Computed values

Q: What does r2SCAN+U+rVV10 give for monoclinic WBrCl2 (space group C2/c)?
A: The magnetic moment is 0.0 μB/atom.